DFT results

r2SCAN+U run on tetragonal Ba3CrO5 (#140) finished: electron effective mass in the ab plane = 1.8 m₀, electron m* (∥ c) = 0.82 m₀
r2SCAN+rVV10 run on monoclinic Br8PaSn2 (#12) finished: electron mass parallel to the b-axis = 12 m₀
r²SCAN run on triclinic Bi3O7Sb (#2) finished: me* (10° from [001]) = 0.56 m₀, electron effective mass me* (17° off the b-axis) = 0.93 m₀, effective electron mass at 11° to the a* axis = 1.6 m₀
r2SCAN+rVV10 run on Rb3SmP2S8 (P21) finished: electron mass parallel to the b-axis = 0.48 m₀, effective electron mass at 15° to the a* axis = 1.6 m₀, me* (15° from [001]) = 2.2 m₀
r2SCAN+rVV10 run on RbFe2Te3 (Cmcm) finished: electron m* (∥ c) = 2.0 m₀, electron mass parallel to the b-axis = 2.4 m₀, electron effective mass along the a axis = 3.2 m₀
r2SCAN+U run on tetragonal As2MnO4 (#135) finished: electron effective mass in the ab plane = 1.3 m₀, electron m* (∥ c) = 0.79 m₀
r²SCAN run on Pb4Zr3TiO12 (Pm) finished: electron m* (∥ c) = 0.86 m₀, electron mass parallel to the b-axis = 4.8 m₀, electron effective mass along the a axis = 16 m₀
r²SCAN run on monoclinic Ga2GeMgO6 (#15) finished: electron effective mass at 7° from the normal to the ab plane = 0.34 m₀, electron mass parallel to the b-axis = 0.35 m₀, electron mass 7° off the a-axis = 0.38 m₀
r2SCAN+rVV10 run on monoclinic C5H7N3O3 (#14) finished: conduction-band effective mass at 9° from [10−1] = 5.3 m₀, effective mass of electrons in the [101] direction = 9.8 m₀, electron mass parallel to the b-axis = 19 m₀
r2SCAN+U run on NiPd2O2(SeO4) (C2/c) finished: electron mass parallel to the b-axis = 1.7 m₀, me* (7° from [001]) = 2.2 m₀, effective electron mass at 7° to the a* axis = 9.9 m₀
r²SCAN run on monoclinic AuCsF3 (#12) finished: electron m* (∥ c) = 0.52 m₀, electron mass parallel to the b-axis = 1.1 m₀
r²SCAN run on trigonal F6Li2O3Ta2 (#152) finished: electron effective mass in the ab plane = 1.6 m₀
r2SCAN+rVV10 run on monoclinic NaRbS2Zn (#15) finished: conduction-band effective mass at 10° from [10−1] = 0.27 m₀, electron effective mass perpendicular to that direction = 0.30 m₀
r2SCAN+rVV10 run on monoclinic Cl5LiNaPu (#15) finished: electron m* (∥ c) = 6.0 m₀
r2SCAN+rVV10 run on monoclinic Br8CaGa2 (#12) finished: effective electron mass at 3° to the a* axis = 0.39 m₀, electron mass parallel to the b-axis = 0.56 m₀, me* (3° from [001]) = 0.75 m₀
r²SCAN run on double perovskite O6SbSr2Tm finished: electron mass parallel to the b-axis = 0.41 m₀, effective electron mass at 14° to the a* axis = 0.43 m₀, me* (14° from [001]) = 0.44 m₀
r2SCAN+rVV10 run on monoclinic I5Li3Rb2 (#12) finished: electron mass 2° off the a-axis = 0.31 m₀, electron mass parallel to the b-axis = 0.33 m₀, electron effective mass at 2° from the normal to the ab plane = 0.34 m₀
r²SCAN run on monoclinic O5PbPu (#15) finished: effective electron mass at 4° to the a* axis = 3.2 m₀, me* (4° from [001]) = 27 m₀, electron mass parallel to the b-axis = 38 m₀
r2SCAN+rVV10 run on triclinic C18H15NO6 (#2) finished: electron mass 9° off the a-axis = 2.5 m₀, me* at 11° from the (010) plane normal = 13 m₀
r2SCAN+U run on triclinic O13Si4V4 (#2) finished: electron effective mass along the a axis = 26 m₀, electron effective mass me* (12° off the b-axis) = 40 m₀
r2SCAN+U run on monoclinic CaClMnO2 (#12) finished: electron mass parallel to the b-axis = 0.46 m₀, electron mass 4° off the a-axis = 3.5 m₀, electron effective mass at 4° from the normal to the ab plane = 20 m₀
r2SCAN+rVV10 run on rhombohedral Bi3Rb3S8U (#166) finished: electron effective mass in the ab plane = 6.1 m₀, electron m* (∥ c) = 16 m₀
r2SCAN+rVV10 run on monoclinic BrClCu2IK (#11) finished: electron mass 2° off the a-axis = 0.33 m₀, electron mass parallel to the b-axis = 0.42 m₀, electron effective mass at 2° from the normal to the ab plane = 0.48 m₀
r²SCAN run on monoclinic CaMoO4 (calcium molybdate) (#12) finished: electron mass parallel to the b-axis = 2.0 m₀, electron mass 17° off the a-axis = 2.2 m₀, electron effective mass at 17° from the normal to the ab plane = 3.8 m₀